Q: What does r²SCAN give for ZrTi2N3 (space group Immm) (-3% biaxial strain in the (001) plane, other dimensions held)?
A: The density of electronic states g(E) within roughly 0.2 eV on either side of the Fermi level is 0.386 states/eV per atom, the energy relative to the unstrained structure is 43.30 meV atom⁻¹ and the mean in-plane stress (negative in compression) is -23.24 GPa.

Task: estimate the GGA-PBE result for palladium.
Answer: density of electronic states g(E) within roughly 0.2 eV on either side of the Fermi level 2.230 states/eV per atom, Fermi-surface average of v_F 2.753 10⁵ m/s, G_H 43.19 GPa, Hill-averaged Young's modulus 119.3 GPa, elastic stiffness coefficient c11 200.1 GPa and elastic stiffness coefficient c12 151.7 GPa
When it is measured, the shear modulus is 46 GPa, the Young's modulus is 121 GPa (fcc, 293 K, dynamic), the C11 is 224 GPa (single crystal, 298 K) and the C12 is 176.1 GPa (fcc, 0 K).

Q: What does rev-vdW-DF2 give for Mo6GaBi (space group Pm-3)?
A: The density of electronic states g(E) within roughly 0.2 eV on either side of the Fermi level is 0.538 states/eV per atom.

Q: What does r²SCAN give for LiCdSn (space group P63/mmc) (in the LiAuSn lattice)?
A: The density of electronic states g(E) within roughly 0.2 eV on either side of the Fermi level is 0.357 states/eV per atom.